Computed values

[r²SCAN with HSE06 band edges] Ca3Al2P4 (No. 15), C-for-P substitution (C_P), site 8f at 0.16 0.09 0.94, in the growth that favours it most: energy of defect formation with the Fermi level at the gap centre = 1.48 eV